Calculated properties

When a surface Ga atom (bonded to 5 O; 4.4 Å below the adsorbate-free surface's top heavy atom) beside intact adsorbed MgCp2 on a-InGaZnO4 with OH coverage of 6.9 nm⁻² (surface coverage 0.86 nm⁻²) is calculated with r2SCAN+rVV10 (remark: one small patch, and a learned potential made the glass; the surface is metastable, as it has a lower form; partly dissociated, with a bond stretched by over 18%; a bond of the surface opens), the shortest Ga–O bond is 1.86 Å and the longest Ga–O bond is 2.03 Å.

We ran HSE06 on r2SCAN geometries on an O atom (bonded to 1 In and 2 Ga; 3.09 Å from the defect) at an O vacancy holding two H (charge +2; as one H on metal and a hydroxyl; the missing O was bonded to 1 In, 2 Ga and 1 Zn; nearest metals Zn at 1.8 Å, In at 2.0 Å, Ga at 2.4 Å, Ga at 2.8 Å and Ga at 3.2 Å) in amorphous In-Ga-Zn oxide (In:Ga:Zn = 1:2:1) (remark: such values missed their lab check; a learned potential made the glass; includes a lasting rearrangement of the glass) and found that its ¹⁷O quadrupolar coupling constant C_Q is 5.90 MHz.

When AlMe3 adsorbed on chlorinated α-Al2O3(0001), with 5.1 terminal Cl and 5.1 bridging OH per nm² (coverage 0.73 × 10¹⁴ cm⁻², molecular state) is calculated with r2SCAN+rVV10 (remark: not checked against measurements; at best metastable, as a reacted form is lower in r2SCAN+rVV10), the adsorption energy with respect to half a free trimethylaluminium dimer is 0.02 eV.

We ran DFT-r2SCAN on the H_i-Ge_Si complex in alpha-quartz silica [P3221, trigonal] (charge -1, C1 symmetry, atom: the defect's H, with 1 O as neighbours) (remark: the structure may be metastable in r2SCAN) and found that its H···A distance (A = nearest acceptor faced by O–H, here O) is 1.63 Å, its oxygen–oxygen distance from the donor to the closest acceptor that its O–H bond points towards is 2.61 Å and its angle at H between the donor O and the nearest acceptor (O) that the O-H group faces is 174 °.